Calculated properties

formula	space group	functional	result
PdTeI$_2$	P$\bar{1}$	r2SCAN+rVV10 shifted to the HSE06 gap	calculated absorption onset relative to the band gap 0.65 eV; absorption threshold for vertical transitions at α = 10 μm⁻¹ 1.34 eV; direct absorption coefficient at 589 nm 55 per μm; maximum theoretical PV efficiency for a 0.5-micrometer-thick absorber (direct absorption only) 10.6 %
La2Cl3	C2/m	r2SCAN+rVV10	average QTAIM charge of La 1.16 e; average QTAIM charge of Cl -0.77 e